Simulation summary

Formula	Symmetry	System	Theory	Density of states within about 0.2 eV of the Fermi level [states/eV per atom]
ZrNi2Si(10-10) surface	P63/mmc, no. 194	6.8-Å-thick slab	BEEF-vdW	0.891